zinc-blende HfN (+2.4% biaxial strain in the (001) plane, other dimensions held) was studied in PW91, where its DOS within ~0.2 eV of EF equals 0.346 states/eV per atom, its mean Fermi velocity ⟨vF⟩ equals 7.104 10⁵ m/s, its strain energy Es equals 22.13 meV per atom and its mean in-plane stress σ∥ (positive = tensile) equals 9.667 GPa. Within GGA-PBEsol, FeNiB2 (Amm2) is found to have a DOS within ~0.2 eV of EF of 0.456 states/eV per atom, a mean Fermi velocity ⟨vF⟩ of 3.009 10⁵ m/s, a spin polarization near EF of 5.85 % and a maximum local spin moment of 0.946 μB. Within GGA-PBEsol, CrSeTe (P3m1, no. 156) (+1.5% shear strain between [0001] and [11-20]) is found to have a DOS within ~0.2 eV of EF of 0.521 states/eV per atom, a mean Fermi velocity ⟨vF⟩ of 4.369 10⁵ m/s, a spin polarization near EF of 55.29 % and a maximum local spin moment of 2.460 μB. Within LDA, AlCuCoW (P4mm, no. 99) (+2% uniaxial strain along [100]) is found to have a DOS within ~0.2 eV of EF of 0.579 states/eV per atom and a mean Fermi velocity ⟨vF⟩ of 3.518 10⁵ m/s. Within GGA-PBE, TiN (Fm-3m, no. 225) (on the lattice of ZrN) is found to have a DOS within ~0.2 eV of EF of 0.585 states/eV per atom and a mean Fermi velocity ⟨vF⟩ of 5.471 10⁵ m/s. Within revTPSS, HfTi4N5 (Immm) (at 16 GPa) is found to have a DOS within ~0.2 eV of EF of 0.375 states/eV per atom. Zr2Nb2N3 (I4/mmm, no. 139) (+2.4% uniaxial strain along [110]) was studied in GGA-PBE, where its DOS within ~0.2 eV of EF equals 0.473 states/eV per atom, its strain energy Es equals 6.720 meV per atom and its uniaxial normal stress (compression negative) equals 6.991 GPa. IrMo (P-3m1, no. 164) was studied in GGA-PBEsol, where its DOS within ~0.2 eV of EF equals 0.945 states/eV per atom. Within LDA (VWN), eta-AuSn4 (Ccce) (remark: doubtful) is found to have a DOS within ~0.2 eV of EF of 0.484 states/eV per atom. Within GGA-PBE, LiGa3 (Pm-3m, no. 221) (-0.8% biaxial strain in the (111) plane) is found to have a DOS within ~0.2 eV of EF of 0.375 states/eV per atom, a strain energy Es of 0.369 meV per atom and a mean in-plane stress σ∥ (positive = tensile) of -0.520 GPa. Pb3SiGe4 (P3m1) (on the lattice of Sn3SiGe4) was studied in PBEsol+D3(BJ), where its DOS within ~0.2 eV of EF equals 0.133 states/eV per atom. Within GGA-PBE, AuCu3Br4 (I4/mmm, no. 139) (remark: doubtful) is found to have a DOS within ~0.2 eV of EF of 0.214 states/eV per atom. Within GGA-PBEsol, Nb2VHfN4 (P2/m, no. 10) is found to have a DOS within ~0.2 eV of EF of 0.540 states/eV per atom, a spin polarization near EF of 12.72 % and a maximum local spin moment of 0.591 μB. CaBi2Pb (P4/mmm) (+1% uniaxial strain along [100], other dimensions held) was studied in r²SCAN, where its DOS within ~0.2 eV of EF equals 0.523 states/eV per atom, its mean Fermi velocity ⟨vF⟩ equals 7.328 10⁵ m/s, its strain energy Es equals 0.481 meV per atom and its uniaxial normal stress (compression negative) equals 0.533 GPa. Within revTPSS, ZrHfSe2Te2 (P2/m, no. 10) is found to have a DOS within ~0.2 eV of EF of 0.140 states/eV per atom. Within LDA, 1T-TaS2 is found to have a DOS within ~0.2 eV of EF of 0.453 states/eV per atom and a mean Fermi velocity ⟨vF⟩ of 5.749 10⁵ m/s. Within GGA-PBEsol, Bi2Pt2ZrSr (R3m, no. 160) (+0.75% biaxial strain in the (0001) plane) is found to have a DOS within ~0.2 eV of EF of 0.126 states/eV per atom, a strain energy Es of 1.213 meV per atom and a mean in-plane stress σ∥ (positive = tensile) of 1.095 GPa. Within GGA-PBEsol, MoCrCSi (R3m, no. 160) is found to have a DOS within ~0.2 eV of EF of 0.827 states/eV per atom and a mean Fermi velocity ⟨vF⟩ of 3.102 10⁵ m/s. HfMoN2 (P-6m2) was studied in LAK, where its DOS within ~0.2 eV of EF equals 0.214 states/eV per atom and its mean Fermi velocity ⟨vF⟩ equals 2.032 10⁵ m/s. Within vdW-DF-cx, Ta3NbC4 (Pmmm) (remark: doubtful) is found to have a DOS within ~0.2 eV of EF of 0.314 states/eV per atom. Sn4C3Ge (P3m1, no. 156) (+1.5% uniaxial strain along [0001]) was studied in rev-vdW-DF2, where its DOS within ~0.2 eV of EF equals 0.267 states/eV per atom. Within PBE+D3(BJ), HgZnGaSb2 (P2/m) (at 8 GPa) is found to have a DOS within ~0.2 eV of EF of 0.395 states/eV per atom. Within GGA-PBE, TiNb3C2 (Cm, no. 8) (remark: doubtful) is found to have a DOS within ~0.2 eV of EF of 0.356 states/eV per atom. Within GGA-PBE, Ag3TaTi2 (P4/mmm, no. 123) is found to have a DOS within ~0.2 eV of EF of 0.998 states/eV per atom. Within GGA-PBE, a 2D sheet of Bi2TiZrBr2 is found to have a DOS within ~0.2 eV of EF of 0.645 states/eV per atom, a spin polarization near EF of 3.16 % and a maximum local spin moment of 0.104 μB. Mo3TaC4 (Cmmm, no. 65) was studied in GGA-PBE, where its DOS within ~0.2 eV of EF equals 0.552 states/eV per atom. Within GGA-PBEsol, TiVSi4 (F222) is found to have a DOS within ~0.2 eV of EF of 0.326 states/eV per atom. Within GGA-PBEsol, MnRhGe (P-62m) is found to have a DOS within ~0.2 eV of EF of 0.540 states/eV per atom, a spin polarization near EF of -42.79 % and a maximum local spin moment of 3.469 μB. SnHgN2 (R3m, no. 160) (+1.2% uniaxial strain along [11-20]) was studied in GGA-PBEsol, where its DOS within ~0.2 eV of EF equals 0.242 states/eV per atom, its mean Fermi velocity ⟨vF⟩ equals 1.925 10⁵ m/s, its strain energy Es equals 0.419 meV per atom and its uniaxial normal stress (compression negative) equals 0.814 GPa. TaSi4CGe4 (Imm2, no. 44) was studied in GGA-PBE, where its DOS within ~0.2 eV of EF equals 0.402 states/eV per atom. Pt2Pd4GeSi2 (Amm2) (+1.6% uniaxial strain along [001]) was studied in GGA-PBE, where its DOS within ~0.2 eV of EF equals 0.208 states/eV per atom, its strain energy Es equals 0.893 meV per atom and its uniaxial normal stress (compression negative) equals 1.267 GPa. Within TPSS, NbMo5IrPt (Pmm2) is found to have a DOS within ~0.2 eV of EF of 1.191 states/eV per atom.